Computed values

r²SCAN+rVV10 gives a free-standing (101) film of 8 cation layers cut from polar orthorhombic (Pca21) Hf0.5Zr0.5O2 (polar axis c, Hf and Zr in alternate planes, with 2 × (F⁻ added on the positive face and O replaced by F on the negative face) per 37 Å² cell) (remark: not checked against measurements; it may have no barrier to the lower form; only metastable; the k-mesh can miss a band edge) a depth of the bulk conduction band minimum below the vacuum level of the positive polar face of 1.65 eV and an electron affinity E_vac − EC (bulk EC, surface with negative bound polarization charge) of 2.79 eV.

one-shot HSE06 on r²SCAN+rVV10 orbitals and geometries predicts that an isolated slab with 5 metal-atom layers built from bulk P21/c ZrO2 in the (-111) orientation (clean film held at +3% biaxial lattice strain) (remark: not checked against measurements; the k-mesh can miss a band edge) has an electron affinity E_vac − EC (bulk EC, avg. of both faces) of 2.29 eV.

one-shot HSE06 on r²SCAN+rVV10 orbitals and geometries gives an isolated slab with 6 metal-atom layers built from bulk P21/c HfO2 in the (001) orientation (each face with 1 O exchanged for NH per 26 Å²) (remark: not checked against measurements; sensitive to the arrangement of H; the k-mesh can miss a band edge) an electron affinity E_vac − EC (bulk EC, avg. of both faces) of 1.74 eV.